Crystal; Symmetry; System; Method; Remark; Result
MgCd2Zn3S6; P3m1; +2% biaxial strain in the (11-20) plane; HSE06; -; "computed minimum vertical band gap 2.379 eV; hole effective mass (harmonic mean over directions) 0.620 m0; energy difference ΔE with respect to the unstrained lattice 5.998 meV per atom; average of the two in-plane principal stresses (tension taken as positive) 2.252 GPa"
Bi4Se3Te3; R3m; -; rev-vdW-DF2; doubtful: the gap is so narrow that the bands may be crossed or inverted; computed minimum vertical band gap 0.129 eV